Calculations on Nb on Hf's site next to a vacancy of O in monoclinic HfO2 (P21/c) (charge -3, spin 1, on the O site with 3 Hf at a mean 2.08 Å, about C1 symmetry, nucleus: O with 3 Hf at 2.07 to 2.15 Å, 2.83 Å from the atom with the most spin) with r2SCAN on HSE06 geometries (remark: the ground state is unsure) yield a quadrupole coupling eQVzz/h of ¹⁷O of 1.62 MHz and a net spin on the atom (in its Voronoi cell) of 0.025 electrons.
Calculations on $\mathrm{Al_{Zr}}$–$\mathrm{Si_{Zr}}$ in monoclinic zirconium(IV) oxide (charge 0, spin 1/2, about C1 symmetry, nucleus: O with 1 Si at 1.66 Å and 2 Zr at 2.21 to 2.78 Å, 2.12 Å from the atom with the most spin) with r2SCAN on HSE06 geometries (remark: a lower, rearranged state exists) yield a quadrupole coupling eQVzz/h of ¹⁷O of 5.54 MHz and a net spin on the atom (in its Voronoi cell) of 0.374 electrons.